Calculated properties

Crystal & Space group & Theory & Result \\
\hline
Ru7B3 & P63mc & GGA-PBEsol & logarithmic average phonon frequency ω_log 19.3 meV; intrinsic London penetration depth 102 nm; superconducting coherence length in the clean limit 8 nm; relative width of the superconducting gap distribution on the Fermi surface 11 %; twice the first moment of the Eliashberg function α²F(ω) 649 meV² \\
palladium boride Pd5B & P2_1/c & GGA-PBEsol & logarithmic average phonon frequency ω_log 16.2 meV; twice the first moment of the Eliashberg function α²F(ω) 61 meV² \\